| Crystal | Space group | System | Functional | Remark | Result |
|---|---|---|---|---|---|
| interstitially incorporated In in amorphous Ru₅₀Ta₅₀ | - | relaxation started from the biggest holes in the network, averaged over sites | r2SCAN meta-GGA | a learned potential made the glass | atoms-in-molecules (AIM) charge on In at the saddle of the easiest diffusion jump 0.00 e; atomic volume of In from Bader analysis, saddle point of the easiest hop 17.1 Å^3; magnetic moment of In at the saddle point of the lowest-barrier hop 0.0 μ_B; nearest-neighbor distance of In at the saddle point of the lowest-barrier hop 2.54 Å |
| bare Cu(111) | - | ordered monolayer of the phosphonic acid C8H19O3P (R-PO(OH)2 → RPO3* + H2, R = octyl) | optB88-vdW on rev-vdW-DF2 geometries | not checked against measurements; a small difference, which magnifies errors; at one density or more, includes a rearrangement of the surface | reaction energy per additional molecule as coverage goes from 4.55 to 5.21 nm⁻² (negative if favourable) -0.4 eV |
| polar orthorhombic (Pca21) HfO2 with Y on 12.5% of the cation sites and compensating vacancies on 3.12% of the O sites | - | (001) film at 0% biaxial strain, one quasi-random Hf28Y4O62 cell | DFT-LDA | not checked against measurements | lattice constant a 5.188 Å; b-axis lattice constant 5.016 Å; c-axis length 5.062 Å |
| β-Si₃N₄(0001) surface terminated with 6.0 OH nm⁻² and 6.0 NH nm⁻² | - | reaction O-H* + Ru(dmpd)2 → O-Ru(dmpd)* + Hdmpd (Ru(dmpd)2 = bis(2,4-dimethylpentadienyl)ruthenium), surface cell area 1.50 nm², p = 10 Pa | transition-state theory on ωB97M-V//r2SCAN+rVV10 | r2SCAN+rVV10 missed its lab check on sticking probabilities; a lower path may exist; the saddle may be that of another motion; the slab has a lower form | Arrhenius activation energy Ea with the adsorbed state as initial state, T = 250 °C 1.16 eV; log k (base 10, k in s⁻¹) for the surface reaction from the adsorbed state at 250 °C 1.7; log10(k_−1/s⁻¹) for the reverse step at 250 °C 7.8; log10 of the reaction probability at 250 °C -7.7 |
| wurtzite aluminum nitride | - | point defect Li_{Al}, defects of charge -2 at 1×10²⁰ cm⁻³, 300 K, single-mode relaxation time approximation, no scattering by free electrons or holes | HSE06 (partly with r2SCAN force constants) + T-matrix and Boltzmann transport | the same calculation in r2SCAN missed its lab check on dopants that give free carriers; the defect's scattering is probably a little low | frequency below which phonons carry 50% of the heat 4.1 THz; MFP at the 50% point of the phonon thermal conductivity accumulation function 420 nm |
| OH-terminated amorphous Al₂O₃ (7.2 groups/nm²) bearing O-Ru(PhEt)(Et-chd·H)* formed from Ru(PhEt)(Et-chd) and O-H* | - | H2 adsorbed, surface cell area 1.11 nm², p = 10 Pa | transition-state theory on r2SCAN+rVV10 | not checked against measurements; one patch of a glass that a learned potential made; the slab has a lower form | log10(θ) at adsorption-desorption equilibrium for the intact molecule, 250 °C, reactions ignored -7.4 |
| pair of neutral C and Pd atoms in vacuum | - | screened-to-unscreened ratio of the internuclear potential, for the lowest state found | scalar-relativistic r2SCAN | not checked against measurements | screening function φ(0.45 Å) 0.0872; screening function φ(0.5 Å) 0.0723; screening function φ(0.6 Å) 0.0492; screening function φ(0.7 Å) 0.0316; screening function φ(0.8 Å) 0.0198; screening function φ(0.9 Å) 0.0122 |
| elementary step MoO(HCl)NCl₂* → MoONCl₂* + HCl* on the Mo/N termination of β-Mo₂N(001) | - | - | optB88-vdW//rev-vdW-DF2 | the same calculation in rev-vdW-DF2 missed its lab check; the surface itself rearranges; only an estimate, as no saddle converged | Ea from the adsorbed reactant 2.86 eV |
| model SiOCH: methylated a-SiO₂, 2.8 Si-CH₃ nm⁻², 1.4 OH nm⁻² | - | reaction O-H* + Ru(EtCp)(dmpd) → O-Ru(EtCp)* + Hdmpd (Ru(EtCp)(dmpd) = (2,4-dimethylpentadienyl)(ethylcyclopentadienyl)ruthenium) at a full inhibitor layer of acetic acid (bound by AcOH + OH* → C2H3O2* + H2O; 0.7 per nm²), surface cell area 1.45 nm², p = 10 Pa | transition-state theory on HSE06-D3(BJ)//r2SCAN+rVV10 | not checked against measurements; one patch of a glass that a learned potential made; the slab may have a lower form; the top may be a constrained point on the way into the layer; with estimated vibrations | Arrhenius activation energy Ea with the adsorbed state as initial state, T = 250 °C 1.62 eV; log k (base 10, k in s⁻¹) for the surface reaction from the adsorbed state at 250 °C -2.5; log10(k_−1/s⁻¹) for the reverse step at 250 °C 8.4; log10 of the reaction probability at 250 °C -15.2 |
| dissociative electron capture by gaseous C₅F₁₂ to give CF₃CF₂CF₂CF₂CF₂⁻ and atomic fluorine | - | parent molecule: perfluoropentane | PBE0-D3(BJ)//ωB97X-D3(BJ) | not checked against measurements | thermodynamic threshold energy at 0 K 3.24 eV |
| vapor-phase abstraction reaction of ZrCl₄ with hydrogen atoms producing ZrCl₃ and HCl | - | - | r2SCAN-D4//ωB97X-D3(BJ) | the same calculation in ωB97M-V missed its lab check on activation energies; the saddle lies below the separated products | enthalpy of the doublet transition state relative to the separated reactants at 298 K 39.7 kJ/mol |
| amorphous InGaZnO_x (In/Ga/Zn molar ratio 2/1/1) | - | O atom (bonded to 1 In, 1 Ga and 1 Zn at 1.94 to 2.10 Å), pristine structure from quench run 1 | r2SCAN meta-GGA | such values missed their lab check; a learned potential made the glass | ¹⁷O quadrupolar coupling constant C_Q -2.39 MHz; asymmetry ηQ of the quadrupole coupling tensor 0.86 |
| clean Mo(110) | - | ordered monolayer of the phosphonic acid C12H27O3P (R-PO(OH)2 → RPO3H* + ½ H2, R = dodecyl), coverage 4.77 molecules nm⁻², 1 per surface cell | rev-vdW-DF2 | not checked against measurements | grafting energy per molecule from the vapour onto the ungrafted surface (favourable when negative) -3.80 eV; energy change per unit area on reaction of the gas with the uncoated surface (negative if energy is released) -18.1 eV/nm²; Φ_bare 4.83 eV |
| interstitial O₂ molecule in 2:1:3 amorphous In-Ga-Zn oxide (ratio In:Ga:Zn) | - | at a site beside a void where it rests at charge 0 as a triplet O2 molecule, with O bonded to Zn at 2.32 Å, and O bonded to Zn at 2.35 Å | r2SCAN meta-GGA | a learned potential made the glass; not checked against measurements, and a related check on crystals missed; one site in one model | (1-/2-) CTL below the CBM 0.73 eV |
| initially bare GaAs(110), after adsorbing 8.9 HF per nm² | - | 1.35 nm² cell | r2SCAN+rVV10 | this method missed its lab check on level shifts | shift of the vacuum level from the unmodified surface, relative to the potential deep in the slab 1.00 eV |
| HfZrO₄ (HZO) | Pc | point defect Mg_{Hf}, polar orthorhombic phase, Hf and Zr in alternate (001) planes, charge -2, atom: Zr with 7 O at 1.98 to 2.28 Å, 3.6 Å from the defect | PBEsol ΔSCF on r2SCAN geometries | such values missed their lab check, which had only other elements | Zr 3d core-level shift relative to the perfect crystal -0.44 eV |